{"formula": "ordered Pd2In0.5Ga2.5", "sg": "Cm", "case": "+2.25% shear strain between [010] and [100]", "xc": "AM05", "density of states within about 0.2 eV of the Fermi energy [states/eV per atom]": 0.294}
{"formula": "AgAlMo3Ru3", "sg": "Pmm2", "xc": "r2SCAN", "density of states within about 0.2 eV of the Fermi energy [states/eV per atom]": 0.906}
{"formula": "Hf3Mn2Ag", "sg": "P4/mmm", "xc": "HSE06", "density of states within about 0.2 eV of the Fermi energy [states/eV per atom]": 0.384, "VRH shear modulus G [GPa]": 74.07, "E_Hill [GPa]": 188.6, "elastic modulus C11 [GPa]": 283.9, "elastic modulus C12 [GPa]": 68.17, "elastic modulus C13 [GPa]": 90.75}
{"formula": "C4Cr3Nb", "sg": "Pm-3m", "case": "-1% biaxial strain in the (001) plane", "xc": "PBEsol", "density of states within about 0.2 eV of the Fermi energy [states/eV per atom]": 0.964, "spin polarisation of the electronic states near the Fermi level [%]": 38.86, "maximum spin magnetic moment on a single atom [μB]": 0.912, "magnetocrystalline anisotropy energy (MAE, easy axis positive) [meV atom⁻¹]": 0.001, "Ku [MJ/m³]": 0.010, "orbital moment of the most magnetic element [μB]": -0.011}
{"formula": "CoIn2", "sg": "Cmc21", "case": "at 7.5 GPa", "xc": "BLYP", "density of states within about 0.2 eV of the Fermi energy [states/eV per atom]": 0.603}
{"formula": "ReRu4V5", "sg": "P4/mmm", "xc": "optB88-vdW", "density of states within about 0.2 eV of the Fermi energy [states/eV per atom]": 1.529}
{"formula": "Ge2LaPt2Zr", "sg": "P-3m1", "case": "on the lattice of LaZrNi2Ge2", "xc": "r2SCAN", "density of states within about 0.2 eV of the Fermi energy [states/eV per atom]": 0.424}
{"formula": "alpha-ThSi2-type LaSi2", "xc": "PBEsol+SOC", "density of states within about 0.2 eV of the Fermi energy [states/eV per atom]": 0.486}